| Compound | Symmetry | System | Method | Remark | Result |
|---|---|---|---|---|---|
| amorphous In-Ga mixed oxide with a molar In-to-Ga ratio of 1:2 | - | O atom (bonded to 2 In and 2 Ga; 3.18 Å from the defect) at an O vacancy holding one H (charge -1; as H on metal; the missing O was bonded to 3 Ga; nearest metals Ga at 1.6 Å, In at 2.2 Å, Ga at 2.3 Å, Ga at 2.9 Å and Ga at 3.4 Å) | HSE06 on r²SCAN geometries | such values missed their lab check; a learned potential made the glass; metals trap two of the electrons, and in HSE06 such forms are almost never as stable as charge +1 | ¹⁷O quadrupole coupling C_Q (eQV_zz/h) 1.81 MHz |
| Ge(100)-(2×1) with 0.5 ML SH and 0.5 ML H (one of each on every dimer, SH all on one side of the row) | - | band of the torsion of CH3 bonded to N (mixed with the skeletal bend at Hf bonded to three N and S; 2 modes per cell) at the reacting site after the step S-H* + Hf(NMe2)4 → S-Hf(NMe2)3* + HNMe2, 1.3 nm² cell | DFT-PBEsol | not checked against measurements; the product may have lower forms | IR band intensity per simulation cell (electric field along the surface normal) 1.7 km/mol |
| AlH₃Br* → AlH₃* + Br* on the Al-terminated D0₂₃ ZrAl₃(110) surface | - | - | RPBE//rev-vdW-DF2 | this method puts whole depositions too far uphill | ΔE_rxn (species adsorbed separately) -0.38 eV |
| unsupported (-111) nanosheet comprising 6 cationic layers of m-Hf₀.₅Zr₀.₅O₂ (P21/c) | - | Hf and Zr in alternate planes, with 2 H2O taken up on each face, doped with 2 Y for Hf and 1 O vacancy per 44 Å² cell, dopants in the outermost cation layer at the face with the higher vacuum level before doping | PBEsol on r²SCAN+rVV10 geometries | not checked against measurements | ΔE_sol (host + bixbyite Y₂O₃ → doped host + monoclinic HfO₂) -0.157 eV per Y |
| reaction Cu(P(CH3)3)(Cp)* → Cu(Cp)* + P(CH3)3* on Al-terminated θ-CuAl2(001) precovered with 3.3 (Cp) per nm² | - | 1.83 nm² cell | RPBE//rev-vdW-DF2 | the barrier may be far too high, as the path may not begin at the reactant's lowest pose; the layer rearranges into a higher form than its reference, and a lower one may exist; the search may have missed a lower arrangement of the layer; it binds differently on the clean surface | transition-state energy relative to that on the clean surface, both referenced to the gas phase 2.80 eV |
| a shorted capacitor of polar (Pca21) HfO2 (001) between Ti-ended TiN(111) electrodes | - | 8 cation planes thick, rock-salt TiN strained to fit the film, abrupt single-domain model, polarization counted from cubic fluorite, with 1/2 F added for each outermost cation at its top interface, polarized away from the top interface | r²SCAN+rVV10 | not checked against measurements; includes any change in the interface's reconstruction | energy change from the stoichiometric interface (relative to F2 at 0 K, uncorrected) -4.84 eV per F added |
| CHCHCCHCHCHCCH adsorbed on Rh(100) | - | - | optB88-vdW//rev-vdW-DF2 | the same calculation in rev-vdW-DF2 missed its lab check | ΔE_form (ref. CH₄(g) and H₂(g)) 6.24 eV |
| amorphous In-Ga-Zn oxide (In:Ga:Zn = 2:1:3) | - | O atom (bonded to 3 In and 1 Zn at 2.10 to 2.43 Å), defect-free, quenched sample 7 | r²SCAN with semicore states | such values missed their lab check; a learned potential made the glass; the sign means little, as η is near 1 | ¹⁷O quadrupole coupling C_Q (eQV_zz/h) 3.25 MHz |
| amorphous In-Ga-Zn oxide (In:Ga:Zn = 1:4:1) | - | O atom (bonded to 1 In, 1 Ga and 1 Zn; 2.76 Å from the defect) at interstitial H (charge +1; as a hydroxyl; nearest metals Ga at 2.4 Å, Ga at 2.4 Å, Ga at 2.8 Å, Zn at 3.0 Å and Ga at 3.1 Å) | LAK on r²SCAN geometries | such values missed their lab check; a learned potential made the glass | ¹⁷O quadrupole coupling C_Q (eQV_zz/h) 3.97 MHz |
| γ-InSe (R3m) doped with Zn on 6.25% of the In sites (1.1×10²¹ cm⁻³) | - | bulk layered crystal, periodic array of neutral dopants, site beside 3 Se and 1 In (in its layer's lower half, along z), at the undoped r2SCAN+rVV10 lattice, site symmetry 3m, no spin-orbit coupling | r²SCAN on r²SCAN+rVV10 geometries | the same calculation in HSE06 missed its lab check; another form is close in energy, and other methods may prefer it | BM shift (undoped host, RBA, same hole density p) 0.889 eV; optical hole mass with EF shifted rigidly in the undoped host bands to give the same hole count 0.668 m_0; unscreened Drude plasma frequency of the pure host with equivalent rigid-band hole doping 1.48 eV |
| Ti-N bond breaking by aqueous H₂SO₄ etchant on surface-oxidized Ti nitride (surface cluster model Ti(OH)₃-NHTi(OH)₃) | - | 3 further explicit waters, etchant at 1 mol/L, its parts already together, a path on which the metal first binds the new group | LC-ωPBE-D3(BJ)/SMD//B3LYP-D4 | this method missed its lab check; the metal has fewer neighbors than in many solids, so may react far more easily than its film; the metal may hold too few waters; ωB97M-V's barriers on metals are below measured ones; forms with a further bridge, which can be much lower, were left out | maximum Gibbs energy rise from the reactants or any minimum to a later transition state at 25 °C 36.8 kJ/mol; log10 of the pseudo-first-order Eyring rate constant per bond in s⁻¹ at 25 °C and 1 mol/L preassociated etchant 6.3 |
| rutile SnO2 | P42/mnm | Zn on Sn's site, charge 0, spin 1, about C2v symmetry, nucleus: Sn with 6 O at 2.01 to 2.08 Å, 4.71 Å from the atom with the most spin, mean of 2 alike | r²SCAN on HSE06 geometries | a lower, rearranged state exists | Voronoi spin population of the atom -0.001 electrons |
| a-Al₂O₃-coated a-InGaZn₄O₇ | - | W on Zn's site with added H (charge +5; 1.9 Å into the amorphous InGaZn4O7 from the interface; nearest its centre are O at 0.9 Å, H at 1.3 Å and W at 1.3 Å) in a stack | PBEsol on HSE06 geometries | atoms' shifts narrowly missed their lab check; one small model of the interface; includes a wider rearrangement of the stack; an unsure alignment | defect-induced Zn 2p core-level binding-energy shift without final-state effects, for an individual atom 2.9 Å from the defect centre 1.43 eV; defect-induced chemical shift of the oxygen 1s binding energy (initial state, one atom, lower-valued of 2 environments at 3.0 Å from the defect centre) 0.94 eV; initial-state O 1s BE shift due to the defect for the atom with the higher of 2 distinct values 3.0 Å from its center 1.40 eV; defect-induced Zn 2p core-level binding-energy shift without final-state effects, for an individual atom 3.1 Å from the defect centre 1.55 eV; defect-induced Al 2p core-level binding-energy shift without final-state effects, for an individual atom 3.3 Å from the defect centre 1.08 eV; defect-induced O 1s core-level binding-energy shift without final-state effects, for an individual atom 3.3 Å from the defect centre 0.96 eV |
| a 3-atom Al cluster on bare C54-TiSi2(001) | - | lowest form found, unreacted with the surface | r²SCAN+rVV10 | this method missed its lab check; the thin slab distorts; the surface is metastable, as it has a lower form | ΔE per atom relative to bulk metal -0.03 eV; mean adsorption energy per atom relative to free atoms (positive = exothermic) 3.77 eV |
| Al₃Ti | I4/mmm, tetragonal | D022 structure, in shear on (001) along [110], other stresses relaxed | DFT-PBEsol | - | true shear stress τ at γ = 1.4% 1.38 GPa; true shear stress τ at γ = 3.5% 3.43 GPa; true shear stress τ at γ = 7% 6.75 GPa; true shear stress τ at γ = 10.5% 9.69 GPa; true shear stress τ at γ = 14% 12.1 GPa; true shear stress τ at γ = 17.5% 14.1 GPa |
| reaction Co(EtCp)2* → Co(cyclo[C(CHCH3)CHCHCHCH])(EtCp)* + H* on Si-terminated CoSi2(111) precovered with 8.1 H per nm² | - | 1.49 nm² cell | harmonic transition-state theory on RPBE//rev-vdW-DF2 | the layer has a lower arrangement that the search missed; may be too fast, as any rise to the separated fragments isn't counted | log10 k_fwd (s⁻¹) at 200 °C 0.2; log10 k_fwd (s⁻¹) at 300 °C 2.4; log10 k_fwd (s⁻¹) at 400 °C 4.0 |
| gas-phase dissociation PtCp2 → PtCp + Cp | - | - | ωB97M-V//ωB97X-D3(BJ) | not checked against measurements | BDE(0 K) 3.49 eV |
| CoCp(CO)2 adsorbed on bare InP(110) | - | coverage 0.68 per nm², intact | RPBE-D3//r²SCAN+rVV10 | the same calculation in r2SCAN+rVV10 missed its lab check | adsorption energy, negative when adsorption is favourable -0.77 eV |
| amorphous TiSi2O6 | - | reaction Ti-O + NH3 → Ti-NH2 + H-O of one molecule with one Ti-O bond, at one 1.79 Å bond picked as typical, with the attacked Ti bonded to 5 O, and the leaving O to 2 Ti at an angle of 120° to the bond | PBE0-D3(BJ) on r²SCAN+rVV10 geometries | a learned potential made the glass; the attacked bond doesn't fully break | calculated Eg(Γ) of the product cell 5.67 eV |
| individual Rh atom on the (100) surface of Fe | - | - | RPBE | the same calculation in r2SCAN+rVV10 missed its lab check on barriers | surface migration energy by the hopping mechanism, easiest direction 1.202 eV; barrier for replacement of a surface-layer atom by the adatom (exchange process) 1.074 eV |
| decomposition of surface-bound N₂H₄ to surface-bound NH₂NH and H on Ru(10-15) with 8.9 coadsorbed NH per nm² | - | 1.35 nm² cell | r²SCAN+rVV10//rev-vdW-DF2 | not checked against measurements | ΔE_rxn (species adsorbed separately) -0.15 eV |
| single S adatom on the uncovered wurtzite ZnO(10-10) surface | - | - | r²SCAN+rVV10 | this method missed its lab check on barriers; assumes that the spin changes freely along the path | surface migration energy by the hopping mechanism, easiest direction 1.276 eV; hopping diffusion barrier along the second easiest direction 1.390 eV |
| ZnMgO₂ | Pmc2₁, orthorhombic | lead replacing magnesium (Pb(Mg)), an ordered alloy | DD-RSH-CAM | a further charge may be stable | most positive stable charge state 2 e; lowest stable charge state 0.00 e |
| Ta(NH3)Cp(CO)3 adsorbed on N-terminated ε-TaN(10-11) | - | - | rev-vdW-DF2 | some starts fell apart, so it may be short-lived | shortest adsorbate-to-substrate Ta–N bond distance 2.11 angstrom; shortest Ta(adsorbate)–Ta(surface) bond length 2.82 angstrom; shortest adsorbate-to-substrate C–Ta bond distance 2.10 angstrom; shortest adsorbate-to-substrate C–N bond distance 1.43 angstrom; shortest adsorbate-to-substrate O–Ta bond distance 2.10 angstrom; r_max(C–C), adsorbate-internal bonds 1.59 angstrom |
| Ag | Fm-3m, cubic | free-standing 1.19 nm thick (111) film, 5 atomic layers, with 6.9 Cl atoms/nm² adsorbed in an ordered layer on the top face | RPBE on rescaled r²SCAN geometries | not checked against measurements; the adsorbed atoms are so close that they probably repel and overlap | surface binding energy per adsorbed Cl atom with respect to ½ Cl₂ (negative if favourable, not ZPE-corrected) -0.80 eV |
| bare Co(0001) slab | - | Ti atom (in Cl3Ti; bonded to 3 Cl, and to 2 Co of the surface) of the adsorbed product of the step TiCl4 → TiCl3* + Cl*, coverage 1.19 per nm² | r²SCAN on r²SCAN+rVV10 geometries | the product may have lower forms | Ti Bader charge (ground state) 1.65 e; final-state partial charge on Ti from Bader analysis, including the charge of the core hole 1.28 e; on-site spin magnetic moment μs of Ti (ground state, no core hole) -0.48 μB; m_spin at the Ti site (core hole present) -2.13 μB; change in adsorbate Bader electron population from the ground state to the core-hole state (overestimates electron transfer) 1.31 |
| gas-phase dissociation TeCl(OtBu) → TeCl + OtBu | - | - | ωB97M-V//ωB97X-D3(BJ) | not checked against measurements | BDE(0 K) 2.27 eV |
| Ta at the coincidence interface of Cu(111) with Ta-terminated trigonal Ta2N(0001) | - | most stable site, one solute atom per 0.72 nm², matched at 13:9 surface cells, rotated by 13.9°, Ta2N strained by -1.2% and -1.2% | DFT (r2SCAN) | an idealized interface, with no sites tried inside the Ta2N | shortest Ta-Cu distance from the solute 2.49 angstrom; distance from the Ta solute to the nearest Ta atom 2.77 angstrom; net Bader charge of the Ta solute 0.74 e; V_Voronoi of the Ta solute 13.6 Å^3 |
| rutile TiO₂/GeO₂ (101) superlattice | - | 1 and 3 cation planes in turn, stress-free | r²SCAN+rVV10 | not checked against measurements | E_form from 0.25 rutile-type TiO₂ + 0.75 rutile-type GeO₂ 65.5 meV per formula unit |
| quartz (SiO₂) | P3₂21, trigonal | copper interstitial defect next to hafnium replacing silicon (Cuᵢ–Hf(Si)), charge +2, spin 1/2, about C1 symmetry, nucleus: O with 2 Si at 1.68 Å and 1 Cu at 1.92 Å, 1.92 Å from the atom with the most spin | hybrid DFT (HSE06) | - | ¹⁷O Fermi contact term -30.6 MHz; anisotropic part b of the ¹⁷O hyperfine interaction (A∥ = a_iso + 2b) -9.30 MHz; oxygen-17 quadrupole coupling constant (QCC) 5.29 MHz; EFG asymmetry parameter η 0.50; Voronoi spin population of the atom 0.047 electrons; atomic s spin population ρs (PAW sphere) 0.004 electrons |
| initially bare m-HfO₂(-111) in which O has been exchanged for S, 5.3 per nm² | - | recoil ejection of HfS3 from the surface, kick along the outward normal to the group HfS3 as a whole with ligands that it shared with its neighbours, which has 3 Hf-O and 5 S-Hf bonds to the surface and whose Hf lies 1.44 Å below the highest atom, 1.31 nm² cell at 0 K, one trajectory after a recoil of 17.5 eV, the departing fragment being the kicked atoms with any ligands that hung on them, less any that have broken away | r²SCAN molecular dynamics | - | normal kinetic energy of the departing fragment at 15.54 fs 14.63 eV; normal kinetic energy of the departing fragment at 34.06 fs 10.02 eV; normal kinetic energy of the departing fragment at 53.74 fs 6.69 eV; normal kinetic energy of the departing fragment at 77.72 fs 4.47 eV; normal kinetic energy of the departing fragment at 107.72 fs 4.31 eV; normal kinetic energy of the departing fragment at 137.72 fs 3.26 eV |
| the reaction AlI3* → AlI2* + I* on Al/Sc-terminated Al3Sc(111) precovered with 3.0 (Cp) per nm² | - | 2.03 nm² cell | optB88-vdW//rev-vdW-DF2 | the same calculation in rev-vdW-DF2 missed its lab check on clean surfaces' barriers; an adsorbed state may be short-lived; may include a further rebuilding of the surface | activation barrier relative to the adsorbed reactant 0.47 eV |